GePtS in P2$_1$3
functional: DFT-r2SCAN
shortest Ge–S bond length: 2.33 angstrom
shortest Pt–Ge bond length: 2.46 angstrom

FeInY in C2/m
functional: DFT-r2SCAN
shortest Fe–Fe bond length: 2.35 angstrom
shortest Fe–In bond length: 2.70 angstrom
shortest Y–Fe bond length: 2.92 angstrom

PdRh$_5$Y$_6$ in Cmmm
functional: DFT-r2SCAN
shortest Y–Rh bond length: 2.95 angstrom
shortest Y–Pd bond length: 2.98 angstrom

FeCo4 in C2/m
functional: DFT-r2SCAN
shortest Co–Co bond length: 2.42 angstrom
shortest Fe–Co bond length: 2.43 angstrom

NbRhTe$_5$ in Cmcm
functional: r2SCAN+rVV10
shortest Rh–Te bond length: 2.62 angstrom
shortest Nb–Te bond length: 2.81 angstrom

C$_5$H$_{13}$N$_3$O$_3$ in P$\bar{1}$
functional: r2SCAN+rVV10
shortest H–N bond length: 1.02 angstrom
shortest C–H bond length: 1.09 angstrom
shortest O–N bond length: 1.24 angstrom
shortest C–N bond length: 1.31 angstrom

C$_{14}$H$_{16}$Cl$_2$GaNP$_2$S$_2$ in P$\bar{1}$
functional: r2SCAN+rVV10
shortest H–C bond length: 1.08 angstrom
shortest C–C bond length: 1.39 angstrom
shortest N–P bond length: 1.58 angstrom
shortest P–S bond length: 2.07 angstrom
shortest Ga–Cl bond length: 2.19 angstrom

Cl$_2$I$_4$PuRb$_2$ in C2/m
functional: r2SCAN+U
shortest Pu–Cl bond length: 2.59 angstrom
shortest Pu–I bond length: 3.01 angstrom
shortest Rb–Cl bond length: 3.39 angstrom

Ba$_3$Pd$_2$Sn$_2$ in Pbcm
functional: DFT-r2SCAN
shortest Pd–Sn bond length: 2.81 angstrom
shortest Ba–Pd bond length: 3.17 angstrom
shortest Ba–Sn bond length: 3.39 angstrom

Pd$_5$Pt$_4$Rh in C2/m
functional: DFT-r2SCAN
shortest Pd–Pt bond length: 2.74 angstrom
shortest Rh–Pd bond length: 2.74 angstrom
shortest Pd–Pd bond length: 2.75 angstrom
shortest Pt–Pt bond length: 2.75 angstrom

Pd$_4$SiSn$_3$Sr$_2$ in P$\bar{4}$m2
functional: DFT-r2SCAN
shortest Pd–Si bond length: 2.60 angstrom
shortest Pd–Sn bond length: 2.60 angstrom
shortest Sr–Sn bond length: 3.47 angstrom

CeO$_3$Ra in Imma
functional: DFT-r2SCAN
shortest Ce–O bond length: 2.25 angstrom
shortest Ra–O bond length: 2.82 angstrom

BaCaHgP2 in Cmc21
functional: r2SCAN+rVV10
shortest Hg–P bond length: 2.60 angstrom
shortest Ca–P bond length: 2.87 angstrom
shortest Ba–P bond length: 3.19 angstrom

Ni3Pt in Imm2
functional: DFT-r2SCAN
shortest Ni–Ni bond length: 2.53 angstrom
shortest Ni–Pt bond length: 2.54 angstrom

Fe5Sn in P-3m1
functional: DFT-r2SCAN
shortest Fe–Fe bond length: 2.43 angstrom
shortest Fe–Sn bond length: 2.61 angstrom

AsCa$_2$Pd$_2$ in Immm
functional: DFT-r2SCAN
shortest Pd–As bond length: 2.61 angstrom
shortest Ca–Pd bond length: 2.96 angstrom

Na2FeO4 in Cmcm
functional: r2SCAN+U
shortest Fe–O bond length: 1.63 angstrom
shortest Na–O bond length: 2.31 angstrom

F$_5$KSn in C2/c
functional: DFT-r2SCAN
shortest Sn–F bond length: 1.93 angstrom
shortest K–F bond length: 2.58 angstrom

AgAl$_8$Y$_3$ in R3m
functional: DFT-r2SCAN
shortest Al–Al bond length: 2.73 angstrom
shortest Ag–Al bond length: 2.91 angstrom
shortest Y–Al bond length: 3.14 angstrom

In3NpBr6 in P21/c
functional: r2SCAN+U
shortest Np–Br bond length: 2.91 angstrom
shortest In–Br bond length: 3.21 angstrom

FeRh5 in Cmmm
functional: DFT-r2SCAN
shortest Fe–Rh bond length: 2.66 angstrom
shortest Rh–Rh bond length: 2.66 angstrom

Zr2RhZn in P4/mmm
functional: DFT-r2SCAN
shortest Zr–Rh bond length: 2.86 angstrom
shortest Zr–Zn bond length: 2.86 angstrom

CoMnSc2O6 in P21/c
functional: r2SCAN+U
shortest Mn–O bond length: 1.88 angstrom
shortest Co–O bond length: 2.01 angstrom
shortest Sc–O bond length: 2.07 angstrom

Fe$_2$Na$_{14}$O$_9$ in P$\bar{1}$
functional: r2SCAN+U
shortest Fe–O bond length: 2.04 angstrom
shortest Na–O bond length: 2.30 angstrom